DFT results

Formula  Symmetry  Theory  Result
HfSnO<sub>4</sub>  Cmmm  BSE on r2SCAN  linear dichroism of the O K edge 2.62 Mb; depth of the O K edge's first peak under the conduction band by the Bethe-Salpeter equation -0.5 eV
CuInGeSe<sub>4</sub>  I-4  HSE06  birefringence at 248 nm on HSE06's bands 0.229; refractive index at 248 nm on HSE06's bands 3.03
Zr<sub>2</sub>Cd  I4/mmm  r2SCAN  width of the hyperbolic range of photon energy 0.00 eV; chroma C* 4; lightness L* 79; redness a* 3; yellowness b* -2; least plasma energy over polarisations 3.89 eV
Ba2V3O9  P21  r2SCAN+U  bulk modulus 54 GPa